First-principles data

tetragonal Al1 Ir2 Nb1 Sr1 in I-4m2
functional: PBEsol
DOS within ~0.2 eV of EF: 0.961 states/eV per atom
G_VRH: 33.40 GPa
Young's modulus E in the Hill approximation: 92.74 GPa
elastic constant C11: 160.8 GPa
elastic constant C12: 124.8 GPa
elastic constant C13: 120.2 GPa

trigonal Au2 Ba1 La1 Sn2 in P-3m1, +1.5% axial strain along [0001] at fixed cross-section
functional: HSE06
DOS within ~0.2 eV of EF: 0.546 states/eV per atom

ZrGa2 in P6/mmm, +4.5% shear strain between [0001] and [11-20]
functional: SOGGA
DOS within ~0.2 eV of EF: 0.194 states/eV per atom
strain energy: 10.22 meV per atom
shear stress τ: 4.235 GPa

orthorhombic C1 Mo2 Si1 in Pmm2
functional: HSE06
DOS within ~0.2 eV of EF: 0.354 states/eV per atom
average vF: 4.862 10⁵ m/s
G_VRH: 107.5 GPa
Young's modulus E in the Hill approximation: 283.5 GPa
νH: 0.318
longitudinal wave speed cL in a polycrystal: 7.261 km s⁻¹

L12 TiCo3 in Pm-3m, -1.2% isotropic strain within the (111) plane
functional: PBEsol
DOS within ~0.2 eV of EF: 1.318 states/eV per atom
average vF: 2.444 10⁵ m/s
spin polarisation near the Fermi level: -17.00 %
largest local magnetic moment (spin contribution): 0.167 Bohr magnetons

tetragonal Al1 Ni1 Ta4 in I422
functional: LDA
DOS within ~0.2 eV of EF: 0.940 states/eV per atom

orthorhombic Pb1 Rh2 Sn3 in Fmm2, at 6 gigapascals
functional: LDA
DOS within ~0.2 eV of EF: 0.405 states/eV per atom

cubic Se1 Zn1 in Fm-3m
functional: mBEEF
DOS within ~0.2 eV of EF: 0.284 states/eV per atom
average vF: 3.961 10⁵ m/s